Computed values

LuYN2 (space group P-6m2), at 5 GPa
functional: WC
computed smallest direct gap: 0.748 eV

hexagonal SnTe4W (space group P-6m2)
functional: rev-vdW-DF2
formation energy: 0.04 eV per atom

monoclinic CuKO4Sc2 (space group C2/m), at 2 GPa
functional: DFT (PBEsol)
volume: 13.0 Å³ per atom

ScInGa2O6 (space group P-3m1)
functional: SevenNet-0+D3(BJ) (machine-learned potential)
volume: 11.5 Å³ per atom

orthorhombic MgO10Si4Zn (space group Amm2), on the lattice of MgZnGe4O10
functional: rigid-ion Morse (force field)
bulk modulus: 108 GPa

monoclinic AlCuO12Sb4 (space group P2/m)
functional: DFT (r2SCAN)
remark: doubtful: it includes the strain energy of another functional's geometry
formation energy: -1.53 eV per atom

2H-aluminium phosphide
functional: DFT-LDA
elastic constant C33: 178.5 GPa
elastic constant C44: 36.90 GPa
Poisson's ratio (Hill average): 0.284
Vickers hardness (empirical estimate): 6.869 GPa
longitudinal speed of sound in a polycrystal: 7.938 km/s
transverse speed of sound in a polycrystal: 4.358 km/s
experiment: AlP (zincblende, F-43m): Vickers hardness 9.4 GPa

monoclinic ordered Hf0.5Zr0.5O2 (space group P2_1/m)
functional: DFT (PBEsol)
mean distance from the Zr site to its 5 nearest neighbours: 2.035 Å

monoclinic MnPb2S3 (space group C2/m), +1.6% biaxial strain in the (100) plane
functional: MACE-MPA-0 (machine-learned potential)
energy relative to the unstrained cell: 2.460 meV/atom
mean in-plane stress, positive in tension: 1.063 GPa

alpha-Ti (space group P63/mmc)
functional: DFT-LDA
density of states within about 0.2 eV of the Fermi level: 1.105 states/eV per atom
mean Fermi velocity: 2.671 10⁵ m/s

tetragonal O5SnW (space group I4mm)
functional: DFT (PBE)
computed smallest direct gap: 2.295 eV

tetragonal As2BIn (space group P-4m2)
functional: DFT (PBEsol)
volume: 20.1 Å³ per atom

rhombohedral GaInPSb (space group R3m), on the lattice of InGaAsSb
functional: TPSS
computed band gap: 0.00 eV

orthorhombic ordered Zr0.25Ti0.75Si2 (space group Amm2)
functional: DFT (r2SCAN)
volume: 14.9 Å³ per atom

tetragonal HfO6Sr2Ti (space group I4/m), +3.6% biaxial strain in the (001) plane, other dimensions held
functional: DFT (PBEsol)
electron effective mass: 0.74 electron masses

rhombohedral Mg3O8Sn2Zn (space group R-3m)
functional: AM05
remark: doubtful
hole mass (harmonic mean over directions): 1.494 m_e

In2Te3, sheet
functional: DFT-LDA
lowest optical phonon at the zone centre (negative if imaginary): -43.07 cm⁻¹

high-temperature clinoenstatite (magnesium metasilicate)
functional: DFT (PBE)
remark: doubtful: it includes the strain energy of another functional's geometry
energy relative to the C2/m structure: -245.2 meV/atom

orthorhombic MnO4V (space group Cmcm), +3% uniaxial strain along [100]
functional: MACE-MPA-0 (machine-learned potential)
remark: doubtful: it relaxed to a cell whose proportions differ from the given one's by over 8%
volume: 12.9 Å³ per atom

InBNP (space group P3m1)
functional: rev-vdW-DF2
volume: 13.8 Å³ per atom

γ-HMnO2 (space group P21/c), at 4 GPa
functional: DFT (PBEsol)
electron effective mass: 1.53 electron masses

RbK3V2O6 (space group P63/mcm)
functional: DFT (r2SCAN)
magnetic moment: 0.17 μB per atom

ZrSnSSe3 (space group P3m1), +1% biaxial strain in the (0001) plane
functional: CHGNet 0.3.0+D3(BJ) (machine-learned potential)
volume: 24.0 Å³ per atom

PtS4Zr, two-dimensional (2D) nanosheet
functional: HSE06@PBE
ionization energy: 6.37 eV